Q: What does r²SCAN give for CuBS$_{2}$(010) surface (Pca2$_{1}$, #29)?
A: The ionization potential is 5.56 eV.

Q: What does r²SCAN give for the (10$\bar{1}$) facet of barium metasilicate (BaSiO$_{3}$) (C2/c, #15)?
A: The ionization potential is 6.01 eV.